Relaxed structures from a DFT study of K on Al's site in YAl3N4 (Cm)

They can include metastable forms and reference structures, such as a clean host or a free molecule. Learned potentials proposed many of the starting structures, and made any amorphous part.

A periodic cell (Al26KN36Y9, charge -2), relaxed in r2SCAN with forces of up to 0.25 eV/Å left:
72
Lattice="0 -9.8123 0 9.1326 0 5.0285 -8.6343 -4.9061 5.0669" pbc="T T T"
Y 0.047 -9.814 0.088
N 0.141 -4.907 1.272
N 0.145 -8.139 1.399
N 0.146 -1.673 1.4
Al 1.849 -4.905 2.021
Al 1.912 -8.077 2.093
Al 1.912 -1.732 2.094
Al -1.489 -8.122 2.307
Al -1.49 -1.684 2.307
Al -1.305 -4.906 2.442
N -1.89 -9.809 2.968
N 4.737 -8.186 3.361
N -1.234 -6.569 3.41
N 4.696 -4.905 3.441
N -1.234 -3.242 3.405
N 4.738 -1.621 3.358
N 1.628 -7.78 3.879
N 1.178 -4.903 3.862
N 1.628 -2.026 3.881
N -4.664 -9.81 4.005
N 7.158 -6.56 3.997
N -4.58 -6.525 3.974
N -4.579 -3.288 3.975
N 7.16 -3.251 3.997
Al 6.307 -8.178 4.423
Al 0.434 -6.521 4.397
Al 0.434 -3.288 4.395
Al 6.308 -1.633 4.419
Al -5.484 -11.462 4.49
K 0.287 -9.811 4.465
Al -5.488 -8.162 4.491
Al -5.501 -4.907 4.489
Al 6.297 -4.905 4.495
Y -2.725 -9.814 4.989
Y 3.072 -4.913 4.95
Y -2.653 -13.068 5.074
Y 3.347 -8.169 5.107
Y -2.654 -6.555 5.076
Y 3.353 -1.648 5.107
N -2.522 -11.407 6.393
N -2.524 -8.217 6.391
N 5.913 -8.065 6.358
N 3.342 -6.459 6.392
N -2.536 -4.904 6.4
N 3.34 -3.362 6.392
N 5.913 -1.752 6.354
N -5.761 -11.413 6.458
N 3.406 -9.815 6.475
N -5.76 -8.211 6.46
N 0.099 -6.544 6.54
N -5.823 -4.905 6.497
N 6.053 -4.907 6.514
N 0.099 -3.264 6.538
N 0.119 -9.81 7.089
Al 5.037 -6.481 7.11
Al 5.036 -3.334 7.11
Al -0.859 -11.411 7.24
Al 5.236 -9.815 7.189
Al -0.86 -8.211 7.239
Al -0.839 -4.904 7.166
Al -4.03 -11.438 7.493
Al -4.029 -8.183 7.494
Al 1.881 -6.526 7.502
Al -4.061 -4.903 7.471
Al 1.879 -3.287 7.502
Al 1.941 -9.813 7.605
N 2.069 -11.514 8.527
N 2.065 -8.111 8.527
N 1.995 -4.906 8.523
N -1.386 -4.905 9.048
Y 0.502 -11.464 10.04
Y 0.503 -8.161 10.041

A periodic cell (Al26KN36Y9, atomic moments summing to 1.5 μB), relaxed in r2SCAN with forces of up to 0.21 eV/Å left:
72
Lattice="0 -9.8123 0 9.1326 0 5.0285 -8.6343 -4.9061 5.0669" pbc="T T T"
Y 0.018 -9.809 0.098
N 0.14 -4.916 1.289
N 0.157 -8.143 1.425
N 0.156 -1.67 1.427
Al 1.933 -8.072 2.044
Al 1.859 -4.911 2.017
Al 1.937 -1.736 2.016
Al -1.488 -8.112 2.312
Al -1.496 -1.701 2.307
Al -1.332 -4.911 2.429
N -1.872 -9.815 2.962
N 4.707 -8.18 3.394
N -1.228 -6.561 3.423
N 4.72 -4.908 3.43
N -1.238 -3.252 3.417
N 4.707 -1.633 3.377
N 1.625 -2.109 3.84
N 1.615 -7.731 3.856
N 1.236 -4.893 3.871
N -4.631 -9.805 4.02
N 7.231 -9.809 3.982
N 7.188 -6.561 3.989
N -4.602 -6.519 3.973
N -4.604 -3.284 3.966
N 7.18 -3.248 3.986
K 0.374 -9.841 4.349
Al 6.307 -8.167 4.43
Al 0.4 -6.477 4.444
Al 0.374 -3.345 4.449
Al 6.314 -1.64 4.422
Al -5.474 -11.447 4.48
Al -5.479 -8.168 4.479
Al -5.514 -4.902 4.482
Al 6.321 -4.907 4.488
Y -2.686 -9.809 5.012
Y 3.147 -4.917 4.958
Y -2.69 -13.085 5.074
Y 3.336 -8.173 5.138
Y -2.681 -6.532 5.075
Y 3.397 -1.643 5.157
N -2.534 -11.426 6.394
N -2.534 -8.193 6.394
N 5.912 -8.064 6.369
N 3.331 -6.472 6.399
N -2.555 -4.902 6.424
N 3.329 -3.347 6.391
N 5.897 -1.745 6.362
N -5.764 -11.41 6.455
N 3.416 -9.811 6.51
N -5.765 -8.217 6.464
N 0.097 -6.533 6.518
N -5.829 -4.903 6.517
N 6.039 -4.908 6.51
N 0.095 -3.268 6.516
N 0.107 -9.806 6.989
Al 5.034 -6.481 7.119
Al 5.035 -3.341 7.118
Al -0.867 -11.41 7.223
Al 5.305 -9.806 7.231
Al -0.864 -8.202 7.22
Al -0.852 -4.902 7.176
Al -4.028 -11.438 7.497
Al -4.028 -8.195 7.493
Al 1.866 -6.514 7.51
Al -4.07 -4.899 7.49
Al 1.863 -3.294 7.501
Al 1.89 -9.797 7.605
N 2.071 -11.485 8.485
N 2.058 -8.122 8.514
N 1.971 -4.899 8.532
Y 0.524 -11.472 10.048
Y 0.507 -8.165 10.057

A periodic cell (Al26KN36Y9, charge +2, atomic moments summing to 1.4 μB), relaxed in r2SCAN with forces of up to 0.38 eV/Å left:
72
Lattice="0 -9.8123 0 9.1326 0 5.0285 -8.6343 -4.9061 5.0669" pbc="T T T"
Y -0.044 -9.761 0.156
N 0.13 -4.777 1.282
N 0.184 -8.042 1.389
N 0.315 -1.597 1.6
Al 2.13 -1.584 1.67
Al 1.961 -7.874 2.043
Al 1.83 -4.777 2.047
Al -1.491 -8 2.267
Al -1.341 -4.817 2.43
Al -1.441 -1.694 2.389
N -1.872 -9.745 2.901
N 4.739 -8.199 3.386
N -1.187 -6.459 3.395
N 4.719 -4.937 3.421
N 4.602 -1.701 3.437
N -1.276 -3.191 3.538
K 0.498 -9.563 3.702
N 1.773 -7.427 3.825
N -4.72 -9.822 3.918
N 1.235 -4.591 3.926
N -4.656 -3.308 3.904
N -4.592 -6.505 3.983
N 7.167 -0.07 4.041
Al 6.301 -8.173 4.439
Al 0.451 -6.337 4.364
Al -5.534 -4.899 4.429
Al -5.468 -11.529 4.529
Al -5.432 -8.13 4.504
Al 6.309 -4.932 4.465
Al 6.225 -1.678 4.497
Al 0.185 -3.325 4.737
Y -2.662 -9.944 4.968
Y -2.656 -6.634 5.016
Y 3.146 -5.01 4.955
Y 3.352 -8.177 5.114
Y -2.83 -3.445 5.079
Y 3.06 -1.695 5.077
N 0.767 -11.287 5.346
N -0.029 -10.559 6.045
N -2.648 -11.578 6.349
N 3.659 -9.941 6.329
N 5.957 -8.002 6.337
N 3.292 -3.36 6.345
N -5.76 -11.292 6.413
N -2.536 -8.312 6.354
N -2.557 -5.081 6.449
N 6.045 -1.814 6.392
N -5.751 -14.61 6.502
N -5.718 -8.147 6.456
N 3.341 -6.514 6.459
N 6.043 -4.893 6.484
N 0.109 -6.588 6.556
N 0.005 -3.492 6.694
Al 5.436 -9.824 7.092
Al 5.048 -6.465 7.103
Al 5.02 -3.318 7.056
Al -1.041 -11.767 7.203
Al -1.027 -7.917 7.242
Al -0.904 -5.028 7.262
Al -4.084 -11.458 7.501
Al -4.012 -8.233 7.511
Al 1.874 -6.576 7.531
Al 1.863 -3.353 7.538
Al -4.028 -4.941 7.552
Al 2.729 -9.867 7.864
N 2.099 -11.509 8.48
N 2.08 -8.227 8.518
N 1.926 -4.97 8.591
N -1.416 -11.467 8.999
N -1.438 -8.184 9.016
Y 0.554 -11.355 10.021
Y 0.517 -8.031 10.075

A periodic cell (Al26KN36Y9, charge +4), relaxed in r2SCAN with forces of up to 0.14 eV/Å left:
72
Lattice="0 -9.8123 0 9.1326 0 5.0285 -8.6343 -4.9061 5.0669" pbc="T T T"
Y -0.04 -9.861 0.123
N 0.139 -4.877 1.248
N 0.182 -8.184 1.387
N 0.325 -1.689 1.589
Al 2.149 -1.643 1.626
Al 1.849 -4.88 1.996
Al 1.947 -8.057 2.059
Al -1.454 -8.11 2.304
Al -1.358 -4.93 2.358
Al -1.446 -1.77 2.363
N -1.861 -9.839 2.981
N 4.773 -8.149 3.347
N -1.181 -6.546 3.367
N 4.743 -4.918 3.375
N 4.559 -1.646 3.446
N -1.252 -3.313 3.48
K 0.471 -10.028 3.81
N -4.698 -3.306 3.836
N -4.77 -9.831 3.896
N 1.643 -7.853 3.872
N 1.279 -4.847 3.871
N -4.589 -6.514 3.951
N 7.174 -3.239 3.955
N 7.178 -0.044 3.985
Al 0.47 -6.57 4.327
Al -5.537 -4.91 4.394
Al 6.323 -4.921 4.435
Al -5.508 -11.549 4.52
Al 6.306 -8.191 4.469
Al -5.452 -8.108 4.477
Al 6.202 -1.659 4.485
Al 0.108 -3.728 4.642
Y 3.203 -4.984 4.946
Y 2.946 -11.455 5.011
Y -2.815 -9.781 4.958
Y -2.649 -6.498 4.995
Y -2.86 -3.304 4.996
Y 3.394 -8.189 5.088
N -2.557 -11.429 6.29
N 3.654 -9.988 6.289
N -2.564 -8.155 6.346
N 3.297 -3.28 6.253
N -5.772 -11.401 6.43
N 0.75 -10.25 6.357
N -5.714 -8.214 6.435
N 5.973 -8.068 6.36
N 3.347 -6.509 6.411
N -5.73 -4.856 6.446
N -2.507 -4.889 6.399
N 6.028 -4.914 6.442
N 6.06 -1.817 6.38
N 0.106 -6.523 6.526
N 0.102 -3.345 6.53
N 0.092 -9.422 6.758
Al 5.016 -3.313 6.995
Al 5.45 -9.868 7.078
Al 5.056 -6.499 7.083
Al -0.859 -4.982 7.22
Al -1.161 -11.949 7.265
Al -1.055 -7.825 7.259
Al -4.053 -11.428 7.463
Al -4.025 -8.192 7.51
Al 1.876 -6.556 7.485
Al -4.007 -4.897 7.512
Al 1.949 -3.328 7.524
Al 2.768 -9.856 7.861
N 2.072 -11.487 8.447
N 2.08 -8.209 8.47
N 1.921 -4.941 8.532
N -1.406 -11.488 9.005
Y 0.556 -11.475 10.041
Y 0.52 -8.127 10.052

A periodic cell (Al26KN36Y9, charge -1, atomic moments summing to 0.8 μB), relaxed in r2SCAN with forces of up to 0.21 eV/Å left:
72
Lattice="0 -9.8123 0 9.1326 0 5.0285 -8.6343 -4.9061 5.0669" pbc="T T T"
Y 0.03 -9.817 0.087
N 0.147 -4.912 1.272
N 0.155 -8.149 1.405
N 0.154 -1.677 1.408
Al 1.859 -4.914 2.014
Al 1.928 -1.739 2.049
Al 1.926 -8.087 2.054
Al -1.485 -8.118 2.304
Al -1.488 -1.697 2.307
Al -1.313 -4.91 2.427
N -1.876 -9.813 2.96
N 4.721 -8.186 3.374
N -1.23 -6.566 3.409
N 4.717 -4.908 3.429
N -1.226 -3.252 3.408
N 4.723 -1.632 3.371
N 1.616 -7.765 3.857
N 1.22 -4.919 3.863
N 1.624 -2.074 3.854
N -4.638 -9.812 4.003
N 7.175 -6.564 3.983
N -4.589 -6.525 3.964
N -4.589 -3.291 3.963
N 7.183 -3.25 3.983
K 0.339 -9.829 4.378
Al 6.308 -8.176 4.419
Al 0.41 -6.507 4.423
Al 0.412 -3.333 4.421
Al 6.311 -1.641 4.415
Al -5.472 -11.459 4.481
Al -5.473 -8.17 4.476
Al -5.504 -4.909 4.48
Al 6.318 -4.905 4.483
Y -2.695 -9.822 4.999
Y 3.124 -4.902 4.95
Y 3.346 -11.449 5.122
Y 3.338 -8.17 5.121
Y -2.669 -6.543 5.069
Y -2.67 -3.266 5.064
N -2.521 -11.426 6.387
N -2.522 -8.207 6.383
N 5.913 -8.064 6.359
N 3.339 -6.46 6.385
N -2.54 -4.905 6.403
N 3.337 -3.345 6.385
N 5.917 -1.751 6.354
N -5.759 -11.421 6.458
N 3.424 -9.817 6.485
N -5.758 -8.217 6.455
N 0.106 -6.543 6.519
N -5.819 -4.913 6.502
N 6.051 -4.905 6.506
N 0.106 -3.271 6.513
N 0.122 -9.814 7.013
Al 5.039 -6.478 7.107
Al 5.037 -3.332 7.105
Al -0.854 -11.415 7.22
Al 5.287 -9.815 7.203
Al -0.853 -8.212 7.216
Al -0.842 -4.906 7.159
Al -4.019 -11.44 7.488
Al -4.018 -8.191 7.487
Al 1.877 -6.519 7.497
Al -4.055 -4.908 7.478
Al 1.877 -3.29 7.498
Al 1.916 -9.819 7.602
N 2.073 -11.503 8.512
N 2.075 -8.125 8.501
N 1.985 -4.905 8.522
N -1.394 -4.907 9.038
Y 0.51 -11.471 10.043
Y 0.517 -8.167 10.041

A periodic cell (Al26KN36Y9, charge +1, atomic moments summing to 0.7 μB), relaxed in r2SCAN with forces of up to 0.23 eV/Å left:
72
Lattice="0 -9.8123 0 9.1326 0 5.0285 -8.6343 -4.9061 5.0669" pbc="T T T"
Y -0.004 -0.039 0.008
N 0.111 -1.801 1.181
N 0.117 -4.963 1.278
N 0.136 -8.205 1.413
Al 1.809 -1.665 1.907
Al 1.839 -4.857 2.027
Al 1.937 -8.01 2.06
Al -1.446 -7.817 2.147
Al -1.338 -1.984 2.289
Al -1.383 -4.953 2.379
N 4.765 -8.172 3.315
N -1.179 -6.556 3.433
N 4.697 -4.927 3.434
N -1.36 -3.46 3.46
N 4.597 -1.644 3.473
N 0.855 -11.353 3.815
N -0.479 -10.916 3.782
N 1.791 -7.405 3.791
N 1.254 -4.623 3.9
N -4.614 -3.297 3.947
N -4.467 -9.811 3.959
N -4.567 -6.499 4.02
N 7.191 -0.033 3.978
N 7.171 -6.596 4.067
N 7.034 -3.223 4.053
Al 6.323 -8.215 4.383
Al 0.486 -6.283 4.363
Al -5.414 -11.433 4.467
Al -5.402 -8.169 4.52
Al -5.515 -4.896 4.482
Al 6.264 -4.938 4.514
Al 0.2 -3.27 4.541
Al 6.215 -1.616 4.528
Y -2.414 -9.896 4.86
Y 2.896 -1.666 4.921
K 0.435 -9.058 4.959
Y 3.393 -8.133 5.027
Y 3.153 -4.952 4.978
Y -2.769 -13.105 5.138
Y -2.638 -6.575 5.083
N 3.287 -9.894 6.308
N -2.559 -8.315 6.334
N 3.352 -3.247 6.285
N -5.767 -11.365 6.377
N -2.549 -11.339 6.369
N 3.375 -6.517 6.418
N -2.572 -4.964 6.442
N -5.787 -8.161 6.512
N 5.968 -8.192 6.505
N 0.095 -6.55 6.536
N -5.867 -4.885 6.516
N 6 -4.933 6.505
N 0.063 -13.043 6.551
N 6.043 -1.637 6.568
Al 4.999 -9.869 7.108
Al 5.022 -3.286 7.117
Al 5.014 -6.487 7.186
Al -0.866 -4.93 7.178
Al -0.907 -11.393 7.287
N 0.078 -9.777 7.339
Al -0.994 -8.197 7.329
Al -4.072 -11.395 7.453
Al -4.038 -8.215 7.507
Al 1.908 -6.552 7.514
Al -4.093 -4.942 7.509
Al 1.937 -3.276 7.489
Al 1.949 -9.824 7.62
N 2.155 -11.492 8.486
N 2.181 -8.155 8.516
N 1.998 -4.896 8.489
Y 0.481 -8.318 9.874
Y 0.597 -11.499 9.985

A periodic cell (Al26KN36Y9, charge +3, atomic moments summing to 0.7 μB), relaxed in r2SCAN with forces of up to 0.38 eV/Å left:
72
Lattice="0 -9.8123 0 9.1326 0 5.0285 -8.6343 -4.9061 5.0669" pbc="T T T"
Y -0.034 -9.784 0.165
N 0.137 -4.775 1.296
N 0.189 -8.063 1.406
N 0.314 -1.59 1.654
Al 2.131 -1.58 1.684
Al 1.99 -7.887 2.026
Al 1.844 -4.783 2.042
Al -1.504 -8.014 2.269
Al -1.351 -4.831 2.425
Al -1.451 -1.689 2.424
N -1.904 -9.746 2.957
N 4.779 -8.183 3.355
N -1.173 -6.474 3.381
N 4.735 -4.927 3.413
N 4.627 -1.69 3.436
N -1.293 -3.216 3.558
K 0.452 -9.486 3.751
N 1.81 -7.428 3.805
N -4.796 -9.814 3.865
N 1.25 -4.608 3.922
N -4.681 -3.303 3.88
N -4.584 -6.512 3.98
N 7.193 -3.268 3.962
N 7.179 -0.07 4.042
Al 0.471 -6.354 4.337
Al -5.528 -4.909 4.422
Al -5.507 -11.531 4.487
Al 6.315 -8.183 4.457
Al -5.471 -8.111 4.484
Al 6.316 -4.923 4.476
Al 6.233 -1.671 4.514
Al 0.14 -3.442 4.75
Y -2.831 -9.899 4.951
Y -2.639 -6.604 5.006
Y 3.161 -5.033 4.955
Y 3.052 -1.701 5.001
Y 3.395 -8.154 5.095
Y -8.625 -8.022 5.069
Y -2.863 -3.392 5.091
N 0.672 -11.296 5.308
N 0.219 -10.644 6.196
N -2.557 -11.506 6.34
N 3.601 -9.961 6.282
N -2.521 -8.293 6.342
N 5.94 -8.024 6.341
N 3.28 -3.338 6.305
N -5.723 -11.299 6.382
N -2.532 -5.041 6.433
N 6.042 -1.804 6.405
N -5.731 -14.615 6.497
N -5.711 -8.148 6.453
N 0.11 -6.586 6.548
N 3.339 -6.52 6.462
N 6.037 -4.89 6.486
N 0.03 -3.499 6.698
Al 5.006 -3.312 7.039
Al 5.401 -9.835 7.075
Al 5.046 -6.466 7.107
Al -1.043 -11.832 7.274
Al -1.042 -7.874 7.264
Al -0.886 -5.033 7.266
Al -4.04 -11.438 7.495
Al -3.995 -8.223 7.508
Al 1.862 -6.58 7.523
Al -4.005 -4.933 7.54
Al 1.893 -3.377 7.548
Al 2.684 -9.852 7.833
N 2.05 -11.505 8.447
N 2.041 -8.221 8.514
N 1.933 -4.98 8.594
N -1.408 -11.472 9.038
Y 0.555 -11.358 10.051

A periodic cell (Al26KN36Y9, charge -2), relaxed in r2SCAN with forces of up to 0.38 eV/Å left:
72
Lattice="0 -9.8123 0 9.1326 0 5.0285 -8.6343 -4.9061 5.0669" pbc="T T T"
Y 0.024 -9.817 0.031
N 0.019 -8.124 1.313
N 0.02 -1.696 1.314
N 0.172 -4.911 1.38
Al 1.735 -8.194 2.02
Al 1.736 -1.624 2.018
Al 1.876 -4.909 2.101
Al -1.373 -8.168 2.477
Al -1.324 -4.91 2.462
Al -1.375 -1.652 2.474
N 4.777 -4.907 3.348
N -1.192 -6.542 3.436
N -1.192 -3.277 3.435
N -1.231 -9.817 3.458
N 4.724 -7.781 3.761
N 4.724 -2.033 3.76
N 1.259 -8.188 3.898
N 1.255 -1.629 3.896
N -4.611 -9.815 4.003
N -4.675 -6.515 3.966
N 1.345 -4.909 3.98
N -4.674 -3.302 3.965
Al 0.393 -9.814 4.438
Al -5.635 -4.908 4.433
Al 6.364 -4.91 4.402
Al -5.506 -11.46 4.485
Al -5.506 -8.17 4.485
Al 6.338 -8.118 4.525
Al 0.408 -6.537 4.471
Al 0.407 -3.283 4.471
Al 6.34 -1.695 4.522
Y -2.705 -6.545 5.011
Y 3.34 -4.922 4.998
Y -2.706 -3.268 5.011
Y 3.151 -11.473 5.075
Y -8.581 -11.416 5.053
Y -2.691 -9.812 5.109
Y -8.585 -8.218 5.056
Y 3.16 -8.161 5.066
N -2.167 -4.907 6.086
N -6.311 -4.908 6.232
N -2.535 -11.484 6.413
N 3.397 -9.815 6.4
N -2.533 -8.144 6.415
N 3.358 -6.519 6.404
N 3.361 -3.314 6.399
N -5.831 -11.471 6.51
N 0.133 -9.814 6.487
N -5.83 -8.16 6.51
N 0.198 -6.602 6.5
N 6.036 -4.909 6.484
N 0.197 -3.216 6.501
N 6.036 -8.175 6.585
N 6.033 -1.641 6.582
Al -0.821 -11.462 7.134
Al 5.077 -9.814 7.149
Al -0.82 -8.165 7.137
Al 5.051 -6.544 7.126
Al -0.722 -4.909 7.122
Al 5.051 -3.275 7.124
Al -4.019 -11.427 7.541
Al 1.908 -9.817 7.486
Al -4.019 -8.201 7.54
Al 1.886 -6.551 7.481
K -4.115 -4.903 7.492
Al 1.888 -3.27 7.477
N 1.904 -4.909 8.402
N 2.04 -11.446 8.466
N 2.039 -8.189 8.467
N -1.328 -11.419 9.004
N -1.333 -8.207 9.006
N -1.463 -4.905 8.993

A periodic cell (Al26KN36Y9), relaxed in r2SCAN with forces of up to 0.50 eV/Å left:
72
Lattice="0 -9.8123 0 9.1326 0 5.0285 -8.6343 -4.9061 5.0669" pbc="T T T"
Y 0.079 -0.072 0.13
N 0.032 -8.091 1.322
N -0.027 -1.831 1.343
N 0.133 -4.974 1.403
Al 1.758 -8.195 1.988
Al 1.66 -1.731 2.039
Al 1.849 -4.949 2.11
Al -1.391 -8.119 2.439
Al -1.363 -4.944 2.485
Al 4.591 -3.51 2.547
Al -1.398 -1.68 2.516
K 4.09 -0.6 2.697
N -1.16 -9.788 3.383
N 4.761 -5.228 3.398
N -1.242 -3.345 3.521
N -1.297 -6.565 3.576
N -4.618 -9.761 3.925
N 1.416 -8.156 3.923
N 1.265 -1.65 3.921
N -4.658 -13.096 4.022
N -4.563 -6.484 4.004
N 1.332 -4.916 3.988
N 4.687 -2.526 4.086
N 7.238 -0.188 4.075
Al -5.504 -11.407 4.414
Al 0.45 -9.772 4.423
Al 6.537 -8.258 4.408
Al 6.363 -4.993 4.443
Al -5.645 -4.89 4.44
Al -5.49 -8.114 4.468
Al 0.421 -6.542 4.484
Al 0.395 -3.298 4.48
Al 6.34 -1.88 4.652
Y 3.512 -8.061 4.783
Y -2.664 -9.497 4.936
Y -8.558 -8.292 5.025
Y 3.326 -4.761 5.011
Y -2.736 -12.933 5.079
Y 3.096 -11.503 5.228
Y -2.709 -6.173 5.301
N -2.466 -11.174 6.198
N 3.405 -9.619 6.229
N -6.362 -4.964 6.228
N 3.355 -6.529 6.274
N 0.141 -9.704 6.449
N 6.012 -8.146 6.435
N 0.104 -13.016 6.519
N -5.81 -11.487 6.46
N -5.826 -8.211 6.543
N -2.644 -7.938 6.475
N 0.014 -6.465 6.491
N 6.021 -4.916 6.495
N 3.321 -3.304 6.548
N 6.003 -11.463 6.643
N -2.676 -4.382 6.876
Al -0.812 -11.339 7.073
Al 5.061 -9.774 7.082
Al 5.041 -6.518 7.124
Al -0.873 -8.114 7.154
Al 5.043 -3.283 7.176
Al -3.947 -11.495 7.269
Al -0.794 -4.822 7.318
Al 1.933 -9.66 7.403
Al 1.861 -6.495 7.397
Al 1.812 -13.058 7.516
N -3.361 -13.24 7.943
N 2.041 -11.326 8.376
N 2.061 -8.079 8.433
N 1.875 -4.902 8.409
N -1.318 -11.481 8.957
N -1.315 -8.32 9.001
Y 0.582 -11.426 10.039

A periodic cell (Al26KN36Y9, charge +2, atomic moments summing to 1.3 μB), relaxed in r2SCAN with forces of up to 0.77 eV/Å left:
72
Lattice="0 -9.8123 0 9.1326 0 5.0285 -8.6343 -4.9061 5.0669" pbc="T T T"
Y 0.167 -0.043 0.178
N 0.135 -8.146 1.399
N 0.181 -4.922 1.405
N 0.102 -1.738 1.435
N 2.419 -9.843 1.879
Al 1.892 -4.914 2.118
Al 1.74 -7.993 2.257
Al 1.715 -1.857 2.283
Al -1.341 -8.187 2.498
Al -1.331 -4.91 2.455
Al -1.354 -1.66 2.559
N 4.843 -4.923 3.312
N -1.207 -9.811 3.492
N -1.22 -6.542 3.501
N 4.847 -7.966 3.56
N -1.28 -3.337 3.58
N -4.537 -6.544 3.839
N 4.796 -1.994 3.751
Al -5.493 -4.886 3.908
N -4.536 -3.236 3.888
N -4.567 -9.792 3.999
N 1.343 -4.904 4.005
N 1.224 -11.501 4.076
N 1.27 -8.142 4.059
Al 6.421 -4.908 4.39
Al -5.461 -11.427 4.459
Al 0.395 -9.807 4.525
Al -5.46 -8.157 4.452
Al 6.432 -8.142 4.478
Al 0.43 -6.518 4.522
Al 0.39 -3.317 4.548
Al 6.425 -1.722 4.564
Y 3.305 -8.181 5
Y -2.696 -6.373 5.008
Y 3.371 -4.859 4.976
Y -8.565 -11.44 5.079
Y 3.224 -11.437 5.085
Y -2.67 -9.744 5.115
Y -8.546 -8.22 5.075
Y -2.75 -3.358 5.164
N -5.684 -4.911 5.772
N -2.523 -11.512 6.32
N 3.426 -6.505 6.342
N 3.428 -9.779 6.416
N -2.557 -7.942 6.353
N 6.085 -4.898 6.441
N 3.415 -3.289 6.429
N -5.799 -11.471 6.544
N 0.099 -9.783 6.517
N 6.119 -8.191 6.492
N 0.137 -6.535 6.495
N 0.117 -3.257 6.523
N 6.122 -1.619 6.55
N -5.799 -8.159 6.557
Al 5.165 -6.579 7.012
Al -0.817 -11.429 7.136
Al 5.131 -9.803 7.137
Al -0.832 -8.132 7.143
Al 5.167 -3.216 7.061
K -3.53 -5.084 7.343
Al 1.911 -12.965 7.431
Al 1.938 -6.632 7.386
Al -3.996 -11.448 7.517
Al 1.926 -9.779 7.488
Al -4.01 -8.191 7.544
Al -0.117 -4.909 7.458
N 1.802 -4.9 8.27
N 2.052 -11.414 8.475
N 2.065 -8.148 8.469
N -1.3 -11.428 8.976
N -1.287 -8.204 8.989
N -1.277 -4.939 8.974

A periodic cell (Al26KN36Y9, charge +4), relaxed in r2SCAN with forces of up to 0.43 eV/Å left:
72
Lattice="0 -9.8123 0 9.1326 0 5.0285 -8.6343 -4.9061 5.0669" pbc="T T T"
Y -0.03 -0.117 0.085
N -0.115 -8.145 1.225
N -0.11 -1.821 1.314
N 0.137 -4.945 1.425
Al 1.647 -8.228 1.962
Al 1.601 -1.719 2.005
Al 1.841 -4.919 2.128
Al -1.409 -8.181 2.496
Al -1.372 -4.936 2.458
Al -1.428 -1.693 2.55
N 5.274 -8.251 3.335
N -1.218 -9.812 3.426
N 4.75 -5.113 3.377
N -1.233 -6.59 3.498
N -1.335 -3.354 3.572
N 4.602 -2.222 3.841
N 1.367 -8.202 3.864
N 1.203 -1.637 3.854
N -4.604 -9.786 3.967
N -4.592 -6.462 4.021
N 1.324 -4.904 3.99
N -4.621 -3.33 4.094
Al 0.405 -9.793 4.414
Al 0.472 -6.571 4.408
Al 6.354 -4.97 4.427
Al -5.701 -4.907 4.385
Al 0.385 -3.271 4.41
Al -5.464 -11.429 4.457
Al -5.49 -8.15 4.506
Y 3.427 -8.137 4.838
Al 6.623 -7.907 4.805
Al 6.096 -2.201 4.805
Y -8.469 -11.386 5.038
Y -2.673 -9.72 5.025
Y 3.299 -4.808 5.037
Y 3.027 -11.474 5.142
Y -2.582 -6.368 5.103
Y -2.692 -3.39 5.25
N -6.514 -4.96 6.117
N -2.515 -11.451 6.299
N 3.375 -9.671 6.27
N 3.387 -6.569 6.282
N -2.636 -8.004 6.397
N 0.09 -6.548 6.413
N 0.2 -3.145 6.403
N -5.848 -11.519 6.49
N 0.104 -9.736 6.465
N -5.856 -8.192 6.518
N 6.022 -4.917 6.481
N 3.412 -3.277 6.503
N 5.988 -11.476 6.63
N 6.003 -8.148 6.558
Al -0.78 -11.362 7.085
Al 5.02 -9.801 7.131
Al -0.886 -8.142 7.125
Al 5.038 -6.513 7.154
K -4.373 -5.475 7.16
Al 0.034 -4.838 7.189
Al -4.069 -11.424 7.313
Al 5.069 -3.313 7.256
Al 1.923 -9.703 7.43
Al 1.932 -6.647 7.377
Al 1.934 -12.943 7.483
Al -4.107 -8.345 7.537
N -2.433 -13.884 7.794
N 1.694 -4.901 8.233
N 2.088 -11.343 8.407
N -1.42 -14.275 8.549
N 2.059 -8.129 8.467
N -1.265 -11.365 8.989
N -1.383 -8.263 8.993
Y 0.537 -8.301 10.052

A periodic cell (Al26KN36Y9, charge -1, atomic moments summing to 0.7 μB), relaxed in r2SCAN with forces of up to 0.20 eV/Å left:
72
Lattice="0 -9.8123 0 9.1326 0 5.0285 -8.6343 -4.9061 5.0669" pbc="T T T"
Y 0.043 -0.005 0.03
N 0.023 -8.116 1.301
N 0.021 -1.708 1.301
N 0.173 -4.912 1.374
Al 1.733 -8.185 2.01
Al 1.73 -1.635 2.008
Al 1.869 -4.91 2.097
Al -1.371 -8.164 2.462
Al -1.322 -4.911 2.456
Al -1.372 -1.66 2.466
K 4.468 -0.028 2.504
N -1.214 -9.818 3.43
N -1.193 -6.542 3.434
N 4.771 -4.909 3.384
N -1.194 -3.281 3.437
N 4.766 -7.75 3.734
N 4.778 -2.096 3.743
N 1.273 -8.187 3.888
N 1.273 -1.633 3.886
N -4.603 -9.817 3.985
N -4.662 -6.517 3.964
N 1.342 -4.911 3.971
N -4.662 -3.304 3.965
Al 0.403 -9.816 4.423
Al -5.625 -4.911 4.421
Al 6.382 -4.913 4.418
Al -5.497 -11.461 4.47
Al -5.497 -8.173 4.467
Al 6.378 -8.109 4.536
Al 0.41 -6.541 4.46
Al 0.411 -3.284 4.46
Al 6.391 -1.71 4.544
Y -8.566 -11.411 5.042
Y -8.567 -8.227 5.043
Y -2.698 -6.534 5.022
Y 3.311 -4.919 5.016
Y -2.7 -3.281 5.027
Y -2.671 -9.815 5.069
Y 3.162 -8.157 5.072
Y 3.153 -1.68 5.077
N -6.305 -4.908 6.229
N -2.229 -4.91 6.166
N -2.533 -11.463 6.401
N 3.404 -9.825 6.376
N -2.531 -8.162 6.399
N 3.367 -6.527 6.4
N 3.37 -3.308 6.399
N -5.823 -11.469 6.508
N 0.14 -9.817 6.47
N -5.821 -8.164 6.506
N 0.19 -6.597 6.489
N 6.038 -4.912 6.477
N 0.19 -3.224 6.489
N 6.036 -8.174 6.56
N 6.035 -1.65 6.56
Al -0.812 -11.458 7.122
Al 5.084 -9.818 7.136
Al -0.813 -8.174 7.12
Al 5.062 -6.543 7.13
Al -0.72 -4.91 7.112
Al 5.064 -3.283 7.132
Al -4.03 -11.405 7.493
Al 1.915 -9.819 7.474
Al -4.029 -8.24 7.483
Al 1.885 -6.555 7.469
Al 1.886 -3.272 7.47
N 1.911 -4.914 8.389
N 2.049 -11.447 8.45
N 2.047 -8.192 8.451
N -1.318 -11.417 8.994
N -1.321 -8.216 8.994
N -1.46 -4.91 9.001
